Calculated properties

1. O vacancy near the amorphous SiO2/β-Ga2O3(-201) interface, 5.1 Å into the amorphous SiO2 from interface 1, total charge 0, reaction: Si-Si + HF → Si-F + H-Si: HISS (remark: one path at one site in one model; an end point may not be fully relaxed; not checked against measurements) E_IS relative to neutral site + HF(g) 0.19 eV, energy at the top of the minimum-energy path relative to the unreacted neutral site and isolated HF 1.77 eV, relative energy of the final state (zero: separated neutral site and HF gas molecule) -1.53 eV
2. ordinary Si-O bond near the interface of SiO2 with Si(001), 0.7 Å into the amorphous SiO2 from interface 1, total charge 0, reaction: among the atoms of Si-O + HF, a step that breaks F-H and forms Si-F and O-H: HISS (remark: one path at one site in one model; the reactants have a lower arrangement; not checked against measurements) E_IS relative to neutral site + HF(g) 0.12 eV